Sn<sub>2</sub>HfTe<sub>6</sub> (R-3) (at a pressure of 2 GPa) was studied in LDA, where its calculated E<sub>gap</sub> equals 0.0 eV.
ZnHgSSe (R3m) ((0001)-plane biaxial strain: -1.5%) was studied in HSE06, where its calculated E<sub>gap</sub> equals 0.6 eV.
Within HSE06, Sn<sub>2</sub>ZnBeN<sub>4</sub> (I-4) (lattice parameters set to BeZnGe<sub>2</sub>N<sub>4</sub> values) is found to have a calculated E<sub>gap</sub> of 2.3 eV.
RbCs<sub>3</sub>As<sub>4</sub>H<sub>4</sub> (P1) (at a pressure of 2 GPa) was studied in DD-RSH-CAM+SOC, where its calculated E<sub>gap</sub> equals 1.7 eV.